Ti3VC2N2 in P4/mmm was studied in DFT-HSE06 (remark: doubtful: it includes the strain energy of another functional's geometry), where its formation enthalpy equals -1.3 eV per atom.